Calculated properties

OFR2 gives PtSiGe (space group P4/mmm, No. 123) (2/2 superlattice) an electronic density of states near the Fermi level (within about 0.4 eV) of 0.348 states/eV per atom.
hybrid DFT (HSE06) gives ordered Hf<sub>2</sub>OsAl<sub>1.5</sub>In<sub>1.5</sub> (space group P-3m1, No. 164) (2/2 superlattice) an electronic density of states near the Fermi level (within about 0.4 eV) of 0.480 states/eV per atom.
HISS gives LaZrScSi (space group Amm2, No. 38) (1/1 superlattice) an electronic density of states near the Fermi level (within about 0.4 eV) of 0.831 states/eV per atom.
DFT (PBEsol) predicts that ZrS<sub>2</sub> (space group Fm-3m, No. 225) has an electronic density of states near the Fermi level (within about 0.4 eV) of 0.379 states/eV per atom.
LDA+SOC predicts that VSi2 (space group I4/mmm) has an electronic density of states near the Fermi level (within about 0.4 eV) of 0.431 states/eV per atom.
DFT (PBEsol) gives Y<sub>6</sub>AsPTe<sub>4</sub> (space group P2/m, No. 10) (1/1 superlattice) an electronic density of states near the Fermi level (within about 0.4 eV) of 0.478 states/eV per atom.
DFT (r2SCAN) gives VZnAlGa (space group Pmm2, No. 25) (2/2 superlattice) an electronic density of states near the Fermi level (within about 0.4 eV) of 0.526 states/eV per atom.
DFT (r2SCAN) gives PtCoO<sub>2</sub> (space group R-3m, No. 166) an electronic density of states near the Fermi level (within about 0.4 eV) of 0.181 states/eV per atom.
MS1 gives MoNi<sub>3</sub>Pd<sub>4</sub> (space group P-4m2, No. 115) an electronic density of states near the Fermi level (within about 0.4 eV) of 1.168 states/eV per atom.
DFT-LDA predicts that ordered TaTeSe<sub>1.5</sub>S<sub>1.5</sub> (space group Pm, No. 6) (1/1 superlattice) has an electronic density of states near the Fermi level (within about 0.4 eV) of 0.316 states/eV per atom.
DFT (PBEsol) gives hcp Ag an electronic density of states near the Fermi level (within about 0.4 eV) of 0.278 states/eV per atom, a Hill shear modulus of 35.64 GPa, a VRH Young's modulus of 97.10 GPa, a C<sub>11</sub> of 167.1 GPa, a C<sub>12</sub> of 102.4 GPa and a C<sub>13</sub> of 80.86 GPa. In the lab, Ag (fcc, Fm-3m) shows a shear modulus of 30.3 GPa and a Young's modulus of 83 GPa.
hybrid DFT (HSE06) predicts that PtGaSi (space group P4/nmm) has an electronic density of states near the Fermi level (within about 0.4 eV) of 0.288 states/eV per atom.